Calculated properties

AlIr2O6 (P42/mnm), (110) surface by DFT (r2SCAN) => E_vac − E_F 6.45 eV
(010) ZrAsSe surface (Immm, No. 71) by r2SCAN+rVV10 => surface energy 0.87 J/m^2
Hf5Ga2N3 (R-3m, No. 166), dilute B impurity by DFT-PBEsol => ΔH_sol(B on N site) -0.92 eV, enthalpy of solution of B substituting for N at the solubility limit 0.37 eV, B_N defect relaxation volume ΔV_rel 5.7 Å^3
BeCd4Se5 (I-4, No. 82) by DFT (LDA) => ionisation energy of a hydrogen-like donor 10.7 meV, donor Bohr radius 62.7 Å, effective static dielectric constant seen by a point charge 10.8
Ti16Ge24Si8F (P1, No. 1), NSP calculation by DFT (r2SCAN) => volume per atom 15.4 A^3/atom
(11-1) Ba2NbO9P2F surface (P1, No. 1) by DFT (r2SCAN) => surface energy 0.50 J/m^2
CuLa3Si2 (Pnma, No. 62) by r2SCAN+rVV10 => mass per unit volume 5.71 g/cc, decomposition energy ΔE_d (compound minus competing phases) 7 meV per atom, E_coh 5.05 eV atom⁻¹, density of states at the Fermi level 0.51 per eV per atom
(001) Mn2NaN3 surface (Cmc2_1, No. 36) by DFT (r2SCAN) (remark: on the NaMn2N side of (001), O next to Mn and Na, H to N) => dissociative chemisorption energy of H2O with fragments on neighbouring sites at the r²SCAN level -1.23 eV
CaGeO3 perovskite (Pnma), interstitial Br by the study of a defect (r2SCAN, against HSE06's band edges) => ΔH_f of the defect at E_F = E_VBM + E_g/2 in its most favorable growth limit 8.98 eV, midgap interstitial formation energy E_form relative to the elemental phase 7.90 eV
vacancy-ordered double perovskite rubidium hexabromostannate(IV) (Fm-3m, No. 225) by r2SCAN+rVV10 => ΔE_f -1.40 eV atom⁻¹
(11-24) NiAs-type aluminum monophosphide surface by DFT (r2SCAN) => surface energy 0.73 J/m^2
(011) NiFe3Mo6N2 surface (P2_1, No. 4) by DFT (r2SCAN) => surface energy 2.70 J/m^2
zinc metagermanate ilmenite by optB86b-vdW => theoretical minimum direct band gap 2.50 eV
(11-22) Tl4Ho5 surface (P6_3/mcm, No. 193) by DFT-PBEsol => surface energy 1.09 J/m^2
Ho6P5 (C2/m, No. 12) by DFT (r2SCAN) (remark: 4f moments left out) => total magnetic moment per atom 0.00 μ_B/atom
Y2InGe2 (Cmmm) by DFT (r2SCAN) => ΔE_f -0.73 eV atom⁻¹
(100) orthorhombic Nb2Ni4O9 surface (Pbcn, No. 60) by r2SCAN+U+rVV10 => valence band maximum below the vacuum level 6.01 eV
BaCa2Si3O9 (P-1) by DFT (r2SCAN) => total magnetic moment per atom 0.00 μ_B/atom
Zr3MgN4 (I4/mmm, No. 139), neutral V_N defect by DFT (r2SCAN) => total magnetic moment difference (cell with one vacancy minus perfect cell) 0.00 Bohr magnetons
RbSn3Te4 (Cmmm), (010) surface by r2SCAN+rVV10 => surface energy 0.18 J/m^2
(01-1) MgCl6 surface (P-1, No. 2) by r2SCAN+rVV10 => surface energy 0.22 J/m^2
Zn2LaPN4 (I-42m, No. 121) by hybrid DFT (HSE06) => volume per atom 11.9 A^3/atom
BiCaO2Cl (P2_1/m, No. 11) by DFT (r2SCAN) => electronic part of the relative permittivity at the r²SCAN level 3.84
Mn3NbHf2 (Amm2, No. 38) by DFT (r2SCAN) (remark: the magnetic order is undecided) => total magnetic moment per atom 0.00 μ_B/atom
FeZrP (Pnma, No. 62) by DFT (r2SCAN) => total magnetic moment per atom 0.00 μ_B/atom
Ni7Re3 (C2/m, No. 12) by DFT (r2SCAN) => total magnetic moment per atom 0.00 μ_B/atom
Y2InAl2 (P4/mbm) by r2SCAN+rVV10 => ΔE_f -0.56 eV atom⁻¹
Ta2Ni4O9 (P-3c1, No. 165) by DFT (r2SCAN) => mass per unit volume 7.83 g/cc, decomposition energy ΔE_d (compound minus competing phases) 19 meV per atom, E_coh 6.07 eV atom⁻¹
In3Zn2Ba3 (Cmcm, No. 63) by r2SCAN+rVV10 => theoretical VBM–CBM gap 0.00 eV
KSbTe2 (R-3m), (01-12) surface by DFT (r2SCAN) => surface energy 0.23 J/m^2
Mg2CdZn2Te5 (C2) by r2SCAN+rVV10 => theoretical VBM–CBM gap 2.16 eV
L11 PdPt (R-3m), (01-12) surface by r2SCAN+rVV10 => surface energy 2.03 J/m^2